First-principles data

When CaAuF5 (P-1) is calculated with PBEsol (remark: doubtful: two programs disagree under PBEsol), the Poisson's ratio νH in the Hill approximation is 0.237. We ran HSE06 on NbWV4 (F-43m) and found that its Poisson's ratio νH in the Hill approximation is 0.332, its longitudinal wave speed cL in a polycrystal is 6.262 km/s, its speed of sound (shear waves, polycrystal) is 3.138 km/s and its Debye temperature from elastic constants is 431.2 K. When rock-salt MgTe is calculated with PBEsol, the Poisson's ratio νH in the Hill approximation is 0.230, the longitudinal wave speed cL in a polycrystal is 4.394 km/s, the speed of sound (shear waves, polycrystal) is 2.602 km/s and the Debye temperature from elastic constants is 290.6 K. When CaMnBrCl5 (P1) is calculated with rVV10, the Poisson's ratio νH in the Hill approximation is 0.341. When KBaAs (F-43m) is calculated with PBEsol+D3(BJ), the Poisson's ratio νH in the Hill approximation is 0.313, the longitudinal wave speed cL in a polycrystal is 3.327 km/s, the speed of sound (shear waves, polycrystal) is 1.735 km/s and the Debye temperature from elastic constants is 174.3 K. We ran PBEsol on TaNb6In (Pm-3) and found that its Poisson's ratio νH in the Hill approximation is 0.327, its longitudinal wave speed cL in a polycrystal is 5.269 km/s, its speed of sound (shear waves, polycrystal) is 2.673 km/s and its Debye temperature from elastic constants is 340.2 K. When AlCoCuNi (Pmmm) is calculated with r2SCAN, the Poisson's ratio νH in the Hill approximation is 0.310, the longitudinal wave speed cL in a polycrystal is 5.906 km/s, the speed of sound (shear waves, polycrystal) is 3.098 km/s and the Debye temperature from elastic constants is 459.9 K. We ran PBEsol on Sc6Al2BO (Fm-3m) and found that its Poisson's ratio νH in the Hill approximation is 0.190, its longitudinal wave speed cL in a polycrystal is 7.817 km/s, its speed of sound (shear waves, polycrystal) is 4.838 km/s and its Debye temperature from elastic constants is 608.4 K. We ran PET-MAD-S 1.6 (machine-learned potential) on Fr2NaGaCl6 (Fm-3m) and found that its Poisson's ratio νH in the Hill approximation is 0.259, its longitudinal wave speed cL in a polycrystal is 3.195 km/s, its speed of sound (shear waves, polycrystal) is 1.823 km/s and its Debye temperature from elastic constants is 198.2 K. We ran PBEsol on rock-salt CaSe (Fm-3m) and found that its Poisson's ratio νH in the Hill approximation is 0.227, its longitudinal wave speed cL in a polycrystal is 5.023 km/s, its speed of sound (shear waves, polycrystal) is 2.984 km/s and its Debye temperature from elastic constants is 335.3 K. We ran HSE06 on NbRu3B (Pm-3m) and found that its Poisson's ratio νH in the Hill approximation is 0.233, its longitudinal wave speed cL in a polycrystal is 7.363 km/s, its speed of sound (shear waves, polycrystal) is 4.344 km/s and its Debye temperature from elastic constants is 609.0 K. We ran SG4 on Pt6AgSb (Fm-3m) and found that its Poisson's ratio νH in the Hill approximation is 0.381, its longitudinal wave speed cL in a polycrystal is 4.160 km/s, its speed of sound (shear waves, polycrystal) is 1.822 km/s and its Debye temperature from elastic constants is 244.6 K. We ran PBEsol on MgNbCu4 (F-43m) and found that its Poisson's ratio νH in the Hill approximation is 0.307, its longitudinal wave speed cL in a polycrystal is 5.518 km/s, its speed of sound (shear waves, polycrystal) is 2.910 km/s and its Debye temperature from elastic constants is 407.0 K. We ran SG4 on Na3AgBr3I (Pm-3m) and found that its Poisson's ratio νH in the Hill approximation is 0.302, its longitudinal wave speed cL in a polycrystal is 3.045 km/s, its speed of sound (shear waves, polycrystal) is 1.623 km/s and its Debye temperature from elastic constants is 180.6 K. We ran PBEsol on AlVO4 (F-43m) and found that its Poisson's ratio νH in the Hill approximation is 0.395, its longitudinal wave speed cL in a polycrystal is 8.356 km/s, its speed of sound (shear waves, polycrystal) is 3.485 km/s and its Debye temperature from elastic constants is 424.8 K. We ran LDA on AgIBr6 (Fm-3m) and found that its Poisson's ratio νH in the Hill approximation is 0.337. When antifluorite K2Se (Fm-3m) is calculated with PBEsol, the Poisson's ratio νH in the Hill approximation is 0.285, the longitudinal wave speed cL in a polycrystal is 3.513 km/s, the speed of sound (shear waves, polycrystal) is 1.926 km/s and the Debye temperature from elastic constants is 192.1 K. When VIrGe (F-43m) is calculated with PBEsol, the Poisson's ratio νH in the Hill approximation is 0.350, the longitudinal wave speed cL in a polycrystal is 5.210 km/s, the speed of sound (shear waves, polycrystal) is 2.501 km/s and the Debye temperature from elastic constants is 331.9 K. We ran LDA on CsO4I (F-43m) and found that its Poisson's ratio νH in the Hill approximation is 0.315, its longitudinal wave speed cL in a polycrystal is 2.952 km/s, its speed of sound (shear waves, polycrystal) is 1.534 km/s and its Debye temperature from elastic constants is 183.2 K. When HfTi2In (Pmmm) is calculated with PBEsol, the Poisson's ratio νH in the Hill approximation is 0.317, the longitudinal wave speed cL in a polycrystal is 4.419 km/s, the speed of sound (shear waves, polycrystal) is 2.287 km/s and the Debye temperature from elastic constants is 287.0 K. We ran PBEsol on MgRuAl (Pmmm) and found that its Poisson's ratio νH in the Hill approximation is 0.288, its longitudinal wave speed cL in a polycrystal is 6.085 km/s, its speed of sound (shear waves, polycrystal) is 3.323 km/s and its Debye temperature from elastic constants is 420.4 K. We ran PBEsol on Rh7Ga (Fm-3m) and found that its Poisson's ratio νH in the Hill approximation is 0.275, its longitudinal wave speed cL in a polycrystal is 6.206 km/s, its speed of sound (shear waves, polycrystal) is 3.457 km/s and its Debye temperature from elastic constants is 481.2 K. We ran PBEsol on ScRhPtPd (Pmmm) and found that its Poisson's ratio νH in the Hill approximation is 0.300, its longitudinal wave speed cL in a polycrystal is 5.131 km/s, its speed of sound (shear waves, polycrystal) is 2.743 km/s and its Debye temperature from elastic constants is 369.4 K. We ran PBEsol on Ag3AsSe4 (P-43m) and found that its Poisson's ratio νH in the Hill approximation is 0.415, its longitudinal wave speed cL in a polycrystal is 3.502 km/s, its speed of sound (shear waves, polycrystal) is 1.337 km/s and its Debye temperature from elastic constants is 153.8 K. We ran PBEsol on Sc2ZrGa (Pmm2) and found that its Poisson's ratio νH in the Hill approximation is 0.297, its longitudinal wave speed cL in a polycrystal is 4.989 km/s, its speed of sound (shear waves, polycrystal) is 2.681 km/s and its Debye temperature from elastic constants is 325.8 K. We ran HSE06 on PbNbO3 (Pm-3m) and found that its Poisson's ratio νH in the Hill approximation is 0.435. When CaF2 (Fm-3m) (relaxed from the fluorite structure) is calculated with r2SCAN, the Poisson's ratio νH in the Hill approximation is 0.288, the longitudinal wave speed cL in a polycrystal is 6.862 km/s, the speed of sound (shear waves, polycrystal) is 3.746 km/s and the Debye temperature from elastic constants is 522.3 K. In experiments on it, the Poisson's ratio is 0.29 (fluorite, isotropic polycrystal average), the longitudinal speed of sound is 6800 m/s, the transverse speed of sound is 3.62 km/s (fluorite, isotropic polycrystal average) and the Debye temperature is 474 K (from Debye-type fit to thermal expansion). We ran PBEsol on Ba2YPdO6 (Fm-3m) and found that its Poisson's ratio νH in the Hill approximation is 0.283, its longitudinal wave speed cL in a polycrystal is 6.013 km/s, its speed of sound (shear waves, polycrystal) is 3.307 km/s and its Debye temperature from elastic constants is 452.9 K. When ScIrRhGa (F-43m) is calculated with HSE06, the Poisson's ratio νH in the Hill approximation is 0.282, the longitudinal wave speed cL in a polycrystal is 5.388 km/s, the speed of sound (shear waves, polycrystal) is 2.970 km/s and the Debye temperature from elastic constants is 401.1 K. We ran HSE06 on Ru7Co (Fm-3m) and found that its Poisson's ratio νH in the Hill approximation is 0.232, its longitudinal wave speed cL in a polycrystal is 7.239 km/s, its speed of sound (shear waves, polycrystal) is 4.276 km/s and its Debye temperature from elastic constants is 601.5 K. When La2YHf (Pmmm) is calculated with PBEsol, the Poisson's ratio νH in the Hill approximation is 0.253, the longitudinal wave speed cL in a polycrystal is 3.183 km/s, the speed of sound (shear waves, polycrystal) is 1.830 km/s and the Debye temperature from elastic constants is 196.2 K. We ran PBEsol on TaMnIrNi (Pmmm) and found that its Poisson's ratio νH in the Hill approximation is 0.268, its longitudinal wave speed cL in a polycrystal is 5.144 km/s, its speed of sound (shear waves, polycrystal) is 2.897 km/s and its Debye temperature from elastic constants is 406.6 K.